V_O at the 180° (010) DW in polar o-phase Hf₀.₅Zr₀.₅O₂ (Pca2_1), with the tetragonal pattern reversed and the polar layers in register, which is locally Pbca, cations ordered in planes that alternate along c, at +1% biaxial strain across the polar axis, charge +2, defect at (0.25, 0.75, 0.25) of the non-polar parent's cell, 3-fold O site, one defect per 53 Å² of wall by r2SCAN on r2SCAN+rVV10 geometries (remark: not checked against measurements; uncorrected for its images' field, which can attract the wall) => binding energy between defect and domain wall, E_b > 0 for attraction 0.000 eV, magnitude of ΔE between the domains on either side of the wall 0.000 eV
V_O at the 180° (100) DW in polar o-phase HfO₂ (Pca2_1), DW type: tetragonal pattern conserved with no polar-layer offset, charge: 0, defect position in nonpolar parent cell: (0.25, 0.75, 0.25), site: 3-fold O, DW area per defect: 51 Å² by r2SCAN on r2SCAN+rVV10 geometries (remark: not checked against measurements; the fixed cell favours places midway through a step) => binding energy between defect and domain wall, E_b > 0 for attraction 0.109 eV